According to r²SCAN+rVV10, Al_3/Si(100)-p(2×2), clean, asymmetric dimers (unreacted with the surface) (remark: this method missed its lab check) has an energy of the heaped or upright form less the flat-lying form of 1.86 eV.

According to RPA@PBEsol//r²SCAN+rVV10, monolayer MoS2 with an adsorbed Pd_4 cluster (unreacted with the surface) (remark: not checked against measurements; its convergence wasn't tested) has an energy of the heaped or upright form less the flat-lying form of 0.05 eV.

According to rev-vdW-DF2, a 6-atom Cu cluster on monolayer MoTe2 (unreacted with the surface) (remark: the same calculation in r2SCAN+rVV10 missed its lab check) has an energy of the heaped or upright form less the flat-lying form of -0.10 eV.

At the RPBE level, a 3-atom rhodium nucleus on the clean TiC(100) surface (unreacted with the surface) (remark: the same calculation in r2SCAN+rVV10 missed its lab check; rests on an intact structure that is metastable against reacting with the surface) shows an energy of the heaped or upright form less the flat-lying form of 1.67 eV.

According to PBEsol, a 5-atom Au cluster on bare ZrN(100) (unreacted with the surface) (remark: the same calculation in r2SCAN+rVV10 missed its lab check; a larger cell may hold a lower, longer shape) has an energy of the heaped or upright form less the flat-lying form of 0.71 eV.

According to r²SCAN+rVV10, Rh_3 on TiN(111):NH, with NH in all sites of the next N layer (unreacted with the surface) (remark: this method missed its lab check; rests on an intact structure that is metastable against reacting with the surface; an idealized termination) has an energy of the heaped or upright form less the flat-lying form of -0.65 eV.

At the PBEsol level, a 6-atom aluminum nucleus on the clean InP(110) surface (unreacted with the surface) (remark: the same calculation in r2SCAN+rVV10 missed its lab check; may include a change of the surface itself; rests on an intact structure that is metastable against reacting with the surface; the flat form isn't level) shows an energy of the heaped or upright form less the flat-lying form of 0.19 eV.

At the rev-vdW-DF2 level, gold cluster containing 2 atoms on alpha-cristobalite SiO2(101), single silanol density 4.9 per nm² (unreacted with the surface) (remark: the same calculation in r2SCAN+rVV10 missed its lab check; may include a change of the surface itself; the flat form isn't level) shows an energy of the heaped or upright form less the flat-lying form of -0.18 eV.

According to PBEsol, Ni_4/β-Mo2N(001) (bare surface) (unreacted with the surface) (remark: the same calculation in r2SCAN+rVV10 missed its lab check) has an energy of the heaped or upright form less the flat-lying form of 1.59 eV.

According to PBEsol, a 5-atom W cluster on bare MgO(100) (unreacted with the surface) (remark: the same calculation in r2SCAN+rVV10 missed its lab check; the flat form isn't level) has an energy of the heaped or upright form less the flat-lying form of -2.30 eV.

At the PBEsol level, 4-atom tantalum cluster on the (0001) surface of ruthenium (unreacted with the surface) (remark: the same calculation in r2SCAN+rVV10 missed its lab check) shows an energy of the heaped or upright form less the flat-lying form of 1.78 eV.

At the PBEsol level, a 2-atom Rh cluster on β-Si3N4(10-10) with 4.5 NH2 and 4.5 NH per nm² (unreacted with the surface) (remark: the same calculation in r2SCAN+rVV10 missed its lab check; may include a change of the surface itself; an atom lies within the surface) shows an energy of the heaped or upright form less the flat-lying form of -0.36 eV.

According to RPBE, the clean Ta-terminated θ-TaN(0001) surface with an adsorbed Au_4 cluster (unreacted with the surface) (remark: the same calculation in r2SCAN+rVV10 missed its lab check) has an energy of the heaped or upright form less the flat-lying form of 0.94 eV.

According to PBEsol, a 6-atom Cu cluster on fluorinated α-Al2O3(0001), with 15.3 bridging F per nm² (unreacted with the surface) (remark: the same calculation in r2SCAN+rVV10 missed its lab check) has an energy of the heaped or upright form less the flat-lying form of -0.05 eV.

According to HSE06+D3(BJ)//r²SCAN+rVV10, Mo_2 on monolayer h-BN (unreacted with the surface) (remark: the same calculation in r2SCAN+rVV10 missed its lab check; the flat form isn't level) has an energy of the heaped or upright form less the flat-lying form of 0.19 eV.

At the r²SCAN+rVV10 level, a 2-atom Ru cluster on monolayer WS2 (unreacted with the surface) (remark: this method missed its lab check; rests on an intact structure that is metastable against reacting with the surface) shows an energy of the heaped or upright form less the flat-lying form of 0.87 eV.